1. adsorbed B atom on F-precovered Ir(211), F precoverage 14.6 × 10¹⁴ cm⁻², A = 1.09 nm²: r2SCAN+rVV10//rev-vdW-DF2 (remark: the same calculation in rev-vdW-DF2 missed its lab check on clean surfaces; the layer rearranges into a higher form than its reference, and a lower one may exist; an adsorbed state may be short-lived; the layer has a lower arrangement that the search missed) formation energy (against BH3(g) and H2(g)) -0.45 eV, change in adsorption energy from the clean surface (positive if weaker) 2.03 eV
2. the aqueous cleavage of the Si-F bond of Si(OH)F2-F by acid hydrolysis with H3O⁺, 3 further explicit waters, etchant at 1 mol/L, associative path: PBE0-D3(BJ)/SMD//B3LYP-D4 (remark: this method missed its lab check; probably too high, as the hydronium must stay beside the bond) Gibbs energy of the reactant complex relative to the separated reactants (25 °C) 26.0 kJ/mol, Gibbs energy of the first transition state relative to the separated reactants (Si-O forms, 25 °C) 51.4 kJ/mol, Gibbs energy of the first intermediate relative to the separated reactants (adduct, 25 °C) 47.1 kJ/mol, Gibbs energy of the second transition state relative to the separated reactants (H transfer, 25 °C) 59.1 kJ/mol, Gibbs energy of the second intermediate relative to the separated reactants (adduct, 25 °C) 42.8 kJ/mol, Gibbs energy of the third transition state relative to the separated reactants (Si-F breaks and H transfer, 25 °C) 75.8 kJ/mol
3. (CH3)3CN adlayer on Si-terminated NbSi2(10-12), A = 1.53 nm²: RPBE//rev-vdW-DF2 (remark: not checked against measurements; the surface itself rearranges; at best metastable in rev-vdW-DF2; may be far too high, as forms that rebuild the surface were set aside) mean formation energy per adsorbate (5.2 per nm², against CH4(g), NH3(g) and H2(g)) 5.98 eV
4. a-InGaZnO4 (cooling rate 3 K/ps), O atom (bonded to 1 In, 1 Ga and 1 Zn; 3.28 Å from the defect) at an O vacancy holding one H (charge -1; as H on metal; the missing O was bonded to 1 In, 1 Ga and 2 Zn; nearest metals Zn at 1.6 Å, Zn at 1.9 Å, Ga at 2.2 Å, In at 2.6 Å and Ga at 3.0 Å): HSE06 on r2SCAN geometries (remark: such values missed their lab check; a learned potential made the glass; metals trap two of the electrons, and in HSE06 such forms are almost never as stable as charge +1) quadrupole coupling C_Q of ¹⁷O 3.59 MHz
5. gas-phase ion-pair formation e⁻ + GeCl4(NHMe2) → GeCl4⁻ + HNMe2⁺ + e⁻: ωB97M-V//ωB97X-D3(BJ) (remark: not checked against measurements) thermochemical threshold energy at 0 K 6.60 eV
6. a-InGaZnO (In:Ga:Zn = 5:1:3), In atom (with a share of the trapped electrons; neighbours O at 2.14, 2.18 and 2.20 Å; nearest metal In at 2.84 Å; 4.04 Å from the defect) at interstitial H (charge -1; as a hydroxyl; nearest metals Zn at 2.5 Å, Zn at 2.6 Å, Zn at 2.6 Å, In at 2.9 Å and In at 2.9 Å): HSE06 ΔSCF on r2SCAN geometries (remark: not checked against measurements; a learned potential made the glass; metals trap two of the electrons, and in HSE06 such forms are almost never as stable as charge +1; includes a lasting rearrangement of the glass; without the cell's charged background, about 0.2 eV higher per unit of positive charge) core-level In 3d binding-energy shift (relative to its element's mean in the defect-free film) 0.00 eV
7. hexagonal ReB2 in P63/mmc, r2SCAN structure: LAK mean Fermi velocity 8.76 ×10⁵ m/s
8. zincite (zinc oxide), nickel-on-zinc substitution, charge +1, spin 3/2, about C3v symmetry, nucleus: Zn with 4 O at 1.95 to 2.04 Å, 3.22 Å from the atom with the most spin, mean of 3 alike: hybrid DFT (HSE06) (remark: the isotropic part lacks core polarization) principal ⁶⁷Zn hyperfine value (smallest in size) -0.46 MHz, principal ⁶⁷Zn hyperfine value (middle in size) -0.94 MHz, principal ⁶⁷Zn hyperfine value (largest in size) -1.17 MHz
9. H2 on the bare InP(110) surface, undissociated, 0.68 molecules/nm²: ωB97M-V//r2SCAN+rVV10 (remark: the same calculation in r2SCAN+rVV10 missed its lab check) adsorption energy (negative if bound) -0.12 eV
10. gas-phase dissociation Mo(EtCp)(CO)2⁺ (rearranged) → Mo(CO)2 + EtCp⁺: ωB97M-V//ωB97X-D3(BJ) (remark: not checked against measurements; a ground state's spin is unsure) dissociation energy at 0 K 5.85 eV
11. atomic H adsorbed on Si(100)-(2×1), with one H on each dimer atom, surface coverage 0.85 /nm²: HSE06-D3//r2SCAN+rVV10 (remark: not checked against measurements; a bond of the surface opens) adsorption energy (negative if bound) -1.24 eV, adsorption energy (against half a free H2 molecule) 1.03 eV
12. densified a-SiO2, one He atom, transition-state structure in the ring of 8 Si and 8 O forming one cell's limiting constriction, whose centre lies 1.93 Å from the nearest atom of the undistorted network, shortest contact 2.23 Å from guest He to host O: r2SCAN+rVV10 (remark: the glass is a bond-switching model) harmonic wavenumber of the guest with the glass held still (highest mode) 560 cm-1, harmonic wavenumber of the guest with the glass held still (2nd highest mode) 220 cm-1